Task: estimate the r2SCAN+Gutzwiller result for Ti3Ge (I-4).
Answer: Gutzwiller mass enhancement m*/m 1.10, Sommerfeld coefficient γ per formula unit in the Gutzwiller approximation 9.6 mJ/(mol K²) and RMS local magnetic moment along one axis on the most magnetic site (Gutzwiller approximation) 1.58 Bohr magnetons